{"compound": "Co4IrPtPd2Si4", "space_group": "I-42m, tetragonal", "method": "OFR2", "remark": "doubtful: it includes the strain energy of another functional's geometry", "energy of mixing ΔE_mix (reference states: Co2PtPdSi2 and Co2IrPdSi2, both in space group P-4m2) [meV atom⁻¹]": -1.067}